Simulation summary

| Formula | Symmetry | Case | Method | ΔE(BEEF-vdW) vs. the trial's reported lower-lying structure [meV/atom] |
|---|---|---|---|---|
| L21 Pd₂ZrAl | - | compare: structure | BEEF-vdW against the same structure | -16 |
| hexagonal LaPtGe | P-6m2, #187 | compare: structure | BEEF-vdW against the same structure | 7 |
| cubic thallium indium disulfide | Fd-3m, #227 | compare: structure | BEEF-vdW against the same structure | 63 |
| rocksalt zirconium monosulfide | - | compare: structure | BEEF-vdW against the same structure | 285 |